Simulation summary

At the r2SCAN+rVV10 shifted to the HSE06 gap level, BaSr3Te4 in Pm-3m shows a 589 nm absorption coefficient due to k-conserving transitions of 0.00 per μm and an ideal solar cell efficiency for a 0.5 μm thick absorber with direct absorption only of 7.3 %.
According to r²SCAN, TaSnGaO₆ in P3̄1c has a K/μ of 2.06, a speed of sound (longitudinal) of 6.79 km/s, a transverse wave speed c_T of 3.68 km/s, an average acoustic velocity of 4.11 km/s, a Θ_D of 549 K and a minimum lattice contribution to the thermal conductivity of 1.6 W m⁻¹ K⁻¹.
According to r2SCAN+rVV10, AuLa₂N in Pnma has a maximum ρλ over the transport axes of 55.2 ×10⁻¹⁶ Ω m².
According to r²SCAN, Sc4Ni2RhZn in R-3m has a number of electrons in occupied 3d states per Sc atom of 1.9, an occupied Sc 3d band centre relative to E_F of -2.12 eV, a number of electrons in occupied 3d states per Ni atom of 8.9, an occupied Ni 3d band centre relative to E_F of -1.98 eV, a number of electrons in occupied 4d states per Rh atom of 8.4 and an occupied Rh 4d band centre relative to E_F of -2.95 eV.
At the r2SCAN+rVV10 level, N₂H₆AsF₅ in Ama2 shows a volume per atom of 8.9 A^3/atom.
According to r²SCAN, Gd2(CN2)3 in R-3c has a highest spin moment in any atom-centred sphere of 6.88 Bohr magnetons and a total energy of the lowest non-AM ordering minus that of the lowest AM ordering of -2.2 meV per magnetic atom.
At the r²SCAN level, tolovkite (IrSbS) shows an electron density-of-states effective mass of 6.9 m_0, a conduction-band effective DOS at 300 K of 4.6e+20 per cm³, an energy of the next conduction band above the lowest one of 0.00 eV, an effective mass of a hole (m*_h) of 0.55 m_0, a DOS effective mass m*_DOS (holes) of 2.9 m_0 and an effective density of states in the valence band at 300 K of 1.2e+20 per cm³.
At the r²SCAN level, kappa-CoMo₄Zr₉ shows a rigidity modulus of 37.7 GPa, an elastic modulus of 103 GPa, a ν of 0.37, a density ρ of 7.46 g cm⁻³, a bulk modulus of 135 GPa and an A_U of 0.04.
According to r2SCAN+rVV10, VTl₂RbSe₄ in I4̄2m has a theoretical minimum direct band gap of 1.74 eV and a bandgap calculated with spin–orbit coupling (SOC) of 1.71 eV.
According to HSE06, C₁₆H₁₄O₁₀ in P1̄ has a theoretical minimum direct band gap of 3.62 eV and a bandgap calculated with spin–orbit coupling (SOC) of 3.34 eV.
At the r2SCAN+rVV10 level, HPO3 in P21/c shows a valence-band separation E_v1 − E_v2 of 0.00 eV.
According to r²SCAN, Ti₂HfN in Cmmm has a bandgap calculated with spin–orbit coupling (SOC) of 0.00 eV.
According to r2SCAN+rVV10, BeZnTe₂ in Cm has a single-crystal elastic constant C44 of 30.7 GPa, a single-crystal elastic constant C55 of 37.4 GPa, a single-crystal elastic constant C66 of 27.3 GPa, a single-crystal elastic constant C15 of 11.8 GPa, a single-crystal elastic constant C25 of -4.7 GPa and a single-crystal elastic constant C35 of -3.5 GPa.
At the r²SCAN level, Ir₂RhMg₅ in Pbam shows a shortest Mg–Rh distance of 2.58 angstrom and a shortest Mg–Ir distance of 2.71 angstrom.
At the r2SCAN+rVV10 level, As₁₀Te₃ in R3̄m shows an arsenic 4s density of states at the Fermi energy per eV per arsenic atom of 0.015, an arsenic 4p density of states at the Fermi energy per eV per arsenic atom of 0.079, a tellurium 5s density of states at the Fermi energy per eV per tellurium atom of 0.010 and a tellurium 5p density of states at the Fermi energy per eV per tellurium atom of 0.050.
At the r²SCAN level, IrSrO₃ in C2/c shows an average volume of strontium atoms by Bader partitioning of 16.8 Å^3, an average volume of iridium atoms by Bader partitioning of 12.0 Å^3 and an average volume of oxygen atoms by Bader partitioning of 12.9 Å^3.
At the r2SCAN+U level, Ti₂CaO₄ in I4₁/a shows a compression modulus of 147 GPa.
At the HSE06 level, BiNa₃O₃ in I4̄3m shows a theoretical minimum direct band gap of 4.18 eV, a bandgap calculated with spin–orbit coupling (SOC) of 3.95 eV and a theoretical min. direct gap (incl. SOC) of 4.00 eV.
At the r²SCAN level, Cu₂Pd in I4/mmm shows an average Bader charge of Pd of -0.30 e and an average Bader charge of Cu of 0.15 e.
According to r2SCAN+rVV10, AgBr₇ in P1̄ has a volume per atom of 30.7 A^3/atom.
At the r2SCAN+rVV10 level, rock-salt NdTe shows an average volume of neodymium atoms by Bader partitioning of 22.4 Å^3 and an average volume of tellurium atoms by Bader partitioning of 41.0 Å^3.
According to r2SCAN+rVV10, Bi₂Ba₃Sb₄ in C2/m has an interband part of Im ε(ω) at a photon energy of 3 eV of 10 and an interband part of Im ε(ω) at a photon energy of 5 eV of 7.0.
According to r²SCAN, Ir₇Ru₃ in C2/m has an unscreened Drude plasma energy of 8.96 eV, a minimum unscreened plasma energy over polarizations of 8.63 eV, a plasmonic quality factor −ε_1/ε_2 at 633 nm of 0.56, a solar absorptivity of the opaque material of 21 %, a T_vis of a 10 nm film of 8 % and a spectral width of the hyperbolic regime of 0.00 eV.
According to r²SCAN, Sr2YPtO6 in P21/c has a maximum ρλ over the transport axes of 47.8 ×10⁻¹⁶ Ω m² and a transport spin polarization of -100 %.